Simulation summary

non-crystalline In–Ga–Zn oxide with [In]:[Ga]:[Zn] = 4:2:3, O atom (bonded to 2 In and 2 Ga at 1.94 to 2.22 Å), non-defective cell, melt-quench realization 1; HSE06 on r2SCAN geometries (remark: such values missed their lab check; a learned potential made the glass); oxygen-17 quadrupolar coupling C_Q 3.05 MHz
am-InGaZnO$_{4}$, O atom (bonded to 1 In, 1 Ga and 2 Zn at 1.85 to 2.44 Å), non-defective cell, melt-quench realization 3; LAK on r2SCAN geometries (remark: such values missed their lab check; a learned potential made the glass); oxygen-17 quadrupolar coupling C_Q 3.27 MHz